Computed values

TaV2/Si(111) interface by r2SCAN with HSE06 band edges (remark: this method failed its lab check) → electron barrier 0.38 eV, hole barrier 0.74 eV
monolayer phosphorene on Ti2CCl2 by r2SCAN+rVV10 with HSE06 band edges (remark: this method failed a lab check: a barrier's change between two contacts, against spectra) → electron barrier 0.815 eV, hole barrier 0.702 eV